DFT results

1. amorphous SiO2 with 4.1 OH per nm², loss peak (mostly the antisymmetric deformation of CH3 bonded to N; the higher in wavenumber of 2 such) in the infrared difference spectrum (after less before, reacting groups only, field normal to the surface, 20 cm-1 line width) of the step O-H* + O-Hf(C5H5)(NMe2)2* → (O)2Hf(C5H5)(NMe2)* + HNMe2 (earlier: HfCp(NMe2)3 binds at O-H and loses NMe2 as HNMe2), 1.5 nm² cell: r2SCAN+rVV10 (remark: such values missed their lab check in r2SCAN+rVV10; one small patch, and a learned potential made the glass; the product may have lower forms) harmonic frequency 1478 cm-1
2. Si(100)-(2×1), with one H on each dimer atom, band of the rock of CH3 bonded to C (mixed with the C-C stretch of CH2 bonded to C and Si; C-C stretch of CH3 bonded to C; the 2nd highest in wavenumber of 3 such; one mode per cell) at the reacting site after the step Si-H* + Si(nPr)Cl3 → Si-Si(nPr)Cl2* + HCl, 1.2 nm² cell: DFT (PBEsol) (remark: the product may have lower forms) harmonic frequency 889 cm-1